Simulation summary

Formula & Space group & Case & Theory & Result \\
\hline
TiFeS₂ & #164 & - & r²SCAN+rVV10 & maximum magnetic moment on an individual atom 2.98 μB; magnetic polarization J 0.44 T; modulus of the electron spin polarization P(E_F) 65 %; energy gain of the FM state over the most stable alternative spin configuration 22 meV per magnetic atom \\
PtRh₃Y₂Si₄ & #72 & compare: mixture & DFT-LDA & V_0 (LDA) 15.76 A^3/atom; LDA-calculated formation enthalpy ΔH_f at 0 K -1.176 eV per atom \\